Simulation summary

| formula | symmetry | functional | result |
|---|---|---|---|
| rhombohedral AlTi3O6 | R3, rhombohedral | DFT-PBEsol | mass per unit volume 4.508 g/cm^3; average nearest-neighbor distance 1.937 Å; a-axis length 4.990 Å; c 13.66 Å; mean interatomic distance between titanium and its 6 nearest neighbouring atoms 2.034 Å |
| triclinic Zr2Br5Cl3 | P1, triclinic | PBE+D3(BJ) | mass per unit volume 3.710 g/cm^3; average nearest-neighbor distance 2.490 Å; a-axis length 6.368 Å; unit-cell parameter b 6.500 Å; c 7.764 Å; average Cl nearest-neighbor distance 2.448 Å |